Simulation summary

Within r2SCAN, a neutral Cu antisite on the Ni site (CuNi) in YNiCuSi$_{2}$ [I$\bar{4}$m2, No. 119] (simulation box of 25 atoms) is found to have an average outward displacement of the defect's nearest neighbors of 0.063 Å and a maximum host-atom displacement Δr$_{max}$ of 0.063 Å.